Within r2SCAN+rVV10, Rh(111) bonded to ZrO₂(210) (polar orthorhombic hafnia structure) is found to have a vertical distance across the interface of 1.83 Å.

La(001) bonded to YF₃(111) (β-YF3 type) was studied in r2SCAN+rVV10, where its vertical distance across the interface equals 1.88 Å.

CuPd(110) bonded to Y₂O₃(110) (bixbyite type) was studied in r2SCAN+rVV10, where its vertical distance across the interface equals 2.12 Å.

Within r2SCAN+rVV10, TiAl(101) bonded to ThO₂(110) (fluorite type) is found to have a vertical distance across the interface of 2.13 Å.

Within r2SCAN+rVV10, Pb(111) bonded to Mg-terminated KMgF₃(001) (cubic perovskite type) is found to have a vertical distance across the interface of 3.23 Å.

Within r2SCAN+rVV10, CuPd(110) bonded to SnO₂(110) (rutile type) is found to have a vertical distance across the interface of 1.65 Å.

Within r2SCAN+rVV10, Mg(0001) bonded to BaF₂(111) (fluorite type) is found to have a vertical distance across the interface of 2.36 Å.

Within r2SCAN+rVV10, Fe(110) bonded to BaWO₄(001) (scheelite type) is found to have a vertical distance across the interface of 1.51 Å.

Within r2SCAN+rVV10, In(101) bonded to Al-terminated LiAlO₂(101) (γ-LiAlO2 type) is found to have a vertical distance across the interface of 1.96 Å.

Within r2SCAN+rVV10, Pd(001) bonded to CaCO₃(10−14) (calcite type) is found to have a vertical distance across the interface of 2.06 Å.

In(101) bonded to LaInO₃(100) (orthorhombic perovskite type) was studied in r2SCAN+rVV10, where its vertical distance across the interface equals 2.12 Å.

Os(0001) bonded to ZrO₂(110) (polar orthorhombic hafnia structure) was studied in r2SCAN+rVV10, where its vertical distance across the interface equals 2.08 Å.

Within r2SCAN+rVV10, Ni(001) bonded to ZrO₂(−111) (baddeleyite structure) is found to have a vertical distance across the interface of 1.48 Å.

Ag(111) bonded to SiO₂(110) (rutile structure) was studied in r2SCAN+rVV10, where its vertical distance across the interface equals 2.22 Å.

Ni(111) on La-ended La2SiO5(010) (X1 oxyorthosilicate structure) was studied in r2SCAN+rVV10, where its vertical distance across the interface equals 1.54 Å.

Sb(0001) on TiO2(001) (anatase structure) was studied in r2SCAN+rVV10, where its vertical distance across the interface equals 2.69 Å.

Within r2SCAN+rVV10, Cr(110) bonded to ZrSiO₄(100) (zircon type) is found to have a vertical distance across the interface of 1.69 Å.

TiN(001) bonded to Ta-terminated Ta₂N(0001) (ε-Fe2N type) was studied in r2SCAN+rVV10, where its vertical distance across the interface equals 2.03 Å.

Within r2SCAN+rVV10, Sb(0001) bonded to SiO₂(110) (rutile structure) is found to have a vertical distance across the interface of 2.71 Å.

Cu(111) bonded to HfO₂(−111) (baddeleyite structure) was studied in r2SCAN+rVV10, where its vertical distance across the interface equals 1.76 Å.

Within r2SCAN+rVV10, Pt(111) on Sr-ended SrHfO3(101) (orthorhombic perovskite structure) is found to have a vertical distance across the interface of 2.48 Å.

Rh(001) on Pb-ended PbTiO3(100) (tetragonal perovskite structure) was studied in r2SCAN+rVV10, where its vertical distance across the interface equals 2.23 Å.

W(110) bonded to ZrO₂(110) (polar orthorhombic hafnia structure) was studied in r2SCAN+rVV10, where its vertical distance across the interface equals 1.97 Å.

Within r2SCAN+rVV10, Ni(001) bonded to Y₂SiO₅(−111) (X2 oxyorthosilicate type) is found to have a vertical distance across the interface of 1.71 Å.